DFT results

We ran ωB97M-V//ωB97X-D3(BJ) on the gas-phase dissociation ScCl3(PMe3) → ScCl2(PMe3) + Cl (remark: not checked against measurements) and found that its BDE(0 K) is 5.35 eV.

When the Ag(Zn)–Li(i) complex in zincite (OZn) (charge 0, atom: Ag with 4 O at 2.16 to 2.50 Å, 1 Li at 2.51 Å and 1 Zn at 2.79 Å, part of the defect) is calculated with r2SCAN, the ground-state Bader charge of Ag is 0.51 e.

When the Hf(Zr)–Mg(Zr) complex in monoclinic O2Zr (charge -1, spin 1/2, about C1 symmetry, nucleus: Zr with 7 O at 2.03 to 2.25 Å, 2.2 Å from the atom with the most spin) is calculated with r2SCAN on HSE06 geometries (remark: this charge is never the stable one), the e²qQ/h (⁹¹Zr) is 15.1 MHz and the site spin magnetisation (Voronoi-cell integration) is -0.014 electrons.

We ran r2SCAN on HSE06 geometries on the Lu(Hf)–Cu(i) complex in monoclinic HfO2 (No. 14) (charge -1, spin 1/2, about C1 symmetry, nucleus: Hf with 7 O at 2.03 to 2.28 Å, 4.31 Å from the atom with the most spin) (remark: hardly checked against measurements for such a metal; this charge is never the stable one; the orbital term is left out, and may be large; the isotropic part lacks core polarization) and found that its ¹⁷⁷Hf Fermi contact hyperfine interaction is 40.6 MHz and its ¹⁷⁷Hf dipolar HFC A_dip (A∥ = A_iso + 2A_dip) is 1.07 MHz.

We ran HSE06 on the Co(Y) defect in bixbyite O3Y2 (charge +2, spin 3, on the Y site with 6 O at a mean 2.28 Å, about C1 symmetry, nucleus: O with 1 Co at 1.85 Å and 3 Y at 2.47 to 2.59 Å, 1.85 Å from the atom with the most spin) (remark: a lower, rearranged state exists) and found that its integrated p spin density inside the atomic PAW sphere is 0.353 electrons.

We ran HSE06 on r2SCAN+rVV10 geometries on SnSSe (S-Sn-Se upward) on SnS2, AbC BaC stacked heterobilayer (site order bottom to top, uppercase = anion, coherently strained layers) (remark: not checked against measurements) and found that its VB edge position at Γ relative to E_vac on the upper side is -6.447 eV, its layer-projected weight of the valence band maximum (VBM) on layer 1 from the bottom is 0.00 %, its layer-projected weight of the valence band maximum (VBM) on layer 2 from the bottom is 100 %, its E_C(M) − E_vac,top is -4.825 eV, its CBM weight on layer 1 from the bottom is 28 % and its CBM weight on layer 2 from the bottom is 72 %.

When an isolated W adatom on 2 ML of pseudomorphic Ti on Ta(110) is calculated with transition-state theory on RPBE with PBEsol's prefactor (remark: not checked against measurements; the added element's arrangement is assumed; the prefactor is assumed, and may be tenfold off), the rate per path of the adatom exchange mechanism with a surface-layer atom at 25 °C is 0.0011 s⁻¹, the rate per path of the adatom exchange mechanism with a surface-layer atom at 100 °C is 1.5 s⁻¹, the rate per path of the adatom exchange mechanism with a surface-layer atom at 250 °C is 5500 s⁻¹ and the rate per path of the adatom exchange mechanism with a surface-layer atom at 400 °C is 520000 s⁻¹.

When one Pb atom on free-standing monolayer 1H-WSe2 with two neighbouring Se vacancies in the upper face (at the transition state for passing through) is calculated with r2SCAN+rVV10, the height relative to the layer mid-plane (negative below) is -2.03 Å, the Bader charge on the Pb atom is 0.58 e, the local magnetic moment on the Pb atom from Hirshfeld partitioning is 0.00 μB, the total magnetic moment is 0.0 μB, the nearest-neighbor Pb–Se distance is 2.54 Å and the nearest-neighbor Pb–W distance is 2.76 Å.

When the ligand exchange Ti(N(CH3)2)4 + SiH2Cl2 → TiH(N(CH3)2)3 + SiHCl2N(CH3)2 in the gas phase is calculated with transition-state theory with Eckart tunneling on PBE0-D3(BJ)//ωB97X-D3(BJ) (remark: not checked against measurements), the decadic logarithm of the reaction rate constant in cm³ per molecule per second at 100 °C in the high-pressure limit is -21.3, the decadic logarithm of the reaction rate constant in cm³ per molecule per second at 200 °C in the high-pressure limit is -20.3, the decadic logarithm of the reaction rate constant in cm³ per molecule per second at 300 °C in the high-pressure limit is -19.6 and the decadic logarithm of the reaction rate constant in cm³ per molecule per second at 400 °C in the high-pressure limit is -19.1.

When a Ga atom (with a share of the trapped electrons; neighbours O at 1.88, 1.90 and 1.92 Å; nearest metal In at 2.60 Å; 2.47 Å from the defect) at interstitial H (charge -1; as a hydroxyl; nearest metals Ga at 2.5 Å, Ga at 2.6 Å, In at 2.8 Å, In at 3.0 Å and In at 3.1 Å) in amorphous In-Ga-O with In:Ga = 1:2 is calculated with r2SCAN (remark: not checked against measurements; a learned potential made the glass; metals trap two of the electrons, and in HSE06 such forms are almost never as stable as charge +1; includes a lasting rearrangement of the glass; without the cell's charged background, about 0.2 eV higher per unit of positive charge; with the core hole its sign may differ), the initial-state Ga 1s core-level binding energy shift relative to the Ga average in the defect-free film is 0.45 eV and the initial-state Ga 1s core-level shift (CLS) from the same atom's binding energy in the pristine structure is 0.51 eV.

When the reaction O-H* + (O)2Al(OiPr)* → (O)3Al* + iPrOH (later ligand exchange; following O-H* + AlMe2(OiPr) → O-AlMe(OiPr)* + CH4 and then O-H* + O-AlMe(OiPr)* → (O)2Al(OiPr)* + CH4; the grafted Al is bonded to two O and one OH of the surface) on hydroxylated alpha-Al2O3 (0001) surface with 15.3 bridging OH groups per square nanometre (periodic surface cell, 1.37 nm²) is calculated with ωB97M-V//r2SCAN+rVV10 (remark: not checked against measurements), the reaction energy to the separated products is 1.89 eV, the reaction energy to the adsorbed products, before desorption is 0.40 eV and the energy needed to release the adsorbed product into the gas phase is 1.49 eV.

We ran RPBE on r2SCAN geometries on Pt in solid solution in AlRh (No. 221) (element-rich limits at μ_i = μ_i(pure element) or where a vacancy formation energy reaches zero, other compounds neglected) (remark: the same calculation in r2SCAN missed its lab check; this route is in doubt) and found that its activation energy for Rh-vacancy-mediated diffusion at equilibrium under Rh-rich conditions, referenced to the most stable site is 4.71 eV, its activation energy for Al-vacancy-mediated diffusion at equilibrium under Rh-rich conditions, referenced to the most stable site is 2.42 eV, its activation energy for Rh-vacancy-mediated diffusion at equilibrium under Al-rich conditions, referenced to the most stable site is 3.01 eV and its activation energy for Al-vacancy-mediated diffusion at equilibrium under Al-rich conditions, referenced to the most stable site is 7.06 eV.

We ran r2SCAN with a full core hole on an O atom (neighbours Ga at 1.83 Å (which has 4 O), Zn at 1.93 Å (4 O), Ga at 2.04 Å (5 O)) in amorphous Ga-Zn-O with Ga:Zn = 1:1 (pristine, quenched model 7, 1 eV broadening, energies calibrated against the measured ZnO peak) (remark: not checked against measurements; a learned potential made the glass) and found that its O K-edge XAS peak cross-section (1st of 2 peaks) is 1.14 Mb and its O K-edge XAS intensity at the top of peak 2 of 2 (as a cross section) is 0.63 Mb.

When antipolar o-Hf0.5Zr0.5O2 (Pbca) with 12.5% Gd cation substitution compensated by 3.12% vacancies on the O sublattice (epitaxial constraint: polar phase (111), biaxial strain 0%, orientation of lowest energy for this phase, 1 SQS, Hf14Zr14Gd4O62) is calculated with PBEsol (remark: not checked against measurements), the smallest pseudocubic lattice constant is 5.067 Å, the intermediate pseudo-cubic cell parameter is 5.134 Å and the maximum pseudocubic lattice parameter is 5.238 Å.

When Si-site N complexed with H in the vicinity of the Si(001)–Si4O5N2 interface (d_int = 2.1 Å (in Si, from interface #1)) is calculated with r2SCAN (remark: one site in one model; one charge is only metastable; the defect moves or rebonds away from this site; its rebonding leaves an atom further out short of a bond; its depth differs with its charge; the same calculation in HSE06 missed its lab check), the -1/-2 trap level above the silicon valence band edge is 1.24 eV.

We ran r2SCAN+rVV10 on rescaled r2SCAN geometries on the V_Al–Br complex in AlOs (No. 221) (Br coordinated by 8 Os and 6 Al) (remark: not checked against measurements; the small cell strains the interstitial, raising its energy; the lone vacancy reconstructs, with one Os atom moved from its own site to a site of Al) and found that its E_b of interstitial Br to the vacancy (no ZPE, E_b > 0 for attraction) is 6.09 eV and its trapping energy of interstitial bromine at the vacancy (positive if trapping is favourable, including r2SCAN zero-point energy) is 6.12 eV.